Calculated properties

With DFT-PBEsol, we obtain for Li₂InICl₂ in No. 121 (remark: doubtful) a reciprocal of the direction-averaged inverse hole effective mass of 1.209 m_0.